DFT results

According to r2SCAN+rVV10, the reaction O-H* + TiF4 → O-TiF3* + HF (first ligand exchange) on hydroxylated α-Al2O3(0001) (15.3 bridging OH nm⁻²) (calculated in a cell of 1.37 square nanometers) has a H-F distance at the transition state (a bond that the reaction forms) of 1.17 Å, a Ti-O distance at the transition state (a bond that the reaction forms) of 2.10 Å, a O-H distance at the transition state (a bond that the reaction breaks) of 1.16 Å, a Ti-F distance at the transition state (a bond that the reaction breaks) of 2.21 Å and a lower bound on the transition state's imaginary frequency of 205 cm-1.